- ReMoS4, neutral Mo_Re center (site 2 of 2) in a sheet, supercell size: 36 atoms: PBEsol (remark: doubtful: a missing or small moment may come from starting with too little spin, or none) work function 4.48 eV
- rhombohedral NiPd2Co2(11-20) (R3m, no. 160), t_film = 7.8 Å: r²SCAN work function 4.49 eV
- tetragonal VNbB(001) (I4/mmm, no. 139), t_film = 13.0 Å: HSE06 work function 3.37 eV
- monoclinic Ga3La(010) (C2/m, no. 12), t_film = 10.6 Å: LDA work function 3.91 eV
- tetragonal Fe5V4Nb(110) (P4/mmm, no. 123), t_film = 4.0 Å: PBEsol (remark: doubtful) work function 4.55 eV
- tetragonal Al3Co2Rh(110) (P4/mmm, no. 123), t_film = 4.1 Å: r²SCAN (remark: doubtful) work function 4.68 eV
- orthorhombic Pt2Ta(110) (Immm, no. 71), t_film = 11.4 Å: MVS work function 4.79 eV
- orthorhombic CoZr4(010) (Ibam, no. 72), t_film = 12.6 Å: N12 work function 3.21 eV
- YScSb2, (001) film, about 8 Å thick ({110} on the underlying cubic axes): PBEsol work function 3.98 eV
- tetragonal Ga3V5(100) (I-4m2, no. 119), t_film = 7.3 Å: r²SCAN work function 4.44 eV
- tetragonal AlZn4Sc5(101) (P4/mmm, no. 123), t_film = 13.0 Å: r²SCAN work function 3.64 eV
- orthorhombic Mo2WNb3(001) (Imma, no. 74), t_film = 13.6 Å: r²SCAN work function 4.61 eV
- tetragonal Zn3PtBa(100) (I4mm, no. 107), t_film = 8.8 Å: HSE06 (remark: doubtful: the cells may differ in a second way, such as a distortion that only some of them made, so their differences needn't come from the stated change) work function 2.47 eV
- rhombohedral Ni2TiHf(11-20) (R-3m, no. 166), t_film = 6.2 Å: MGGAC work function 4.09 eV
- tetragonal NiIrBaSi2(100) (I-4m2, no. 119), t_film = 8.0 Å: OFR2 work function 3.14 eV
- Mn6Co5Ni (Immm), (001) surface, 6.0 Å film: r²SCAN work function 4.39 eV
- La3Ni7Cu2 (C2/m), (100) surface, 8.2 Å film: HSE06 work function 3.27 eV
- tetragonal ZnPt4Co(110) (P4/mmm, no. 123), t_film = 5.8 Å: PBEsol+SOC work function 5.34 eV
- orthorhombic MoCS(010) (Cmc2_1, no. 36), t_film = 20.2 Å: PBEsol work function 4.87 eV
- PtCo, (001)-oriented slab, ca. 7 Å thick: optPBE-vdW work function 5.67 eV
- hexagonal Al3PdCo2Zr3(10-10) (P-62m, no. 189), t_film = 12.0 Å: vdW-DF-cx work function 3.36 eV
- monoclinic InCuAu3(001) (P2_1/c, no. 14), t_film = 16.6 Å: PBEsol work function 4.64 eV
- Al2YbGe2, (0001)-oriented slab, thickness ~14 Å, Cd replacing the outermost Al atoms: PBEsol work function 4.12 eV
- FeAs4 (C2/m), (001) surface, 13.9 Å film: rev-vdW-DF2 work function 4.95 eV
- rhombohedral HfMgAs2(11-20) (R-3m, no. 166), t_film = 5.7 Å: r2SCAN+D3(BJ) work function 4.35 eV
- V2Nb4C3, (10-10)-oriented slab, ~9 Å slab cut parallel to the {11-20} planes of the hexagonal parent structure: vdW-DF work function 3.16 eV
- InGe6Te8 (R-3), sheet, 2 layers: HSE06 work function 5.20 eV
- Ir (P63/mmc), (0001) surface, 6.6 Å film: r²SCAN work function 5.76 eV [experimental value: Ir (fcc, Fm-3m): work function = 5.27 eV (298 K)]
- Ba2ZnIn (Fm-3m), (110) surface, 5.8 Å film: r2SCAN+SOC work function 2.46 eV
- Y6Al2N (Fm-3m), (111) surface, 16.4 Å film: HSE06 work function 3.54 eV
- ZrTi5 (P-62m), (10-10) surface, 17.7 Å film: PBEsol work function 3.28 eV
- Ag2CrO2, (10-10) film, about 10 Å thick, with Cu for the outermost Ag: r²SCAN work function 4.61 eV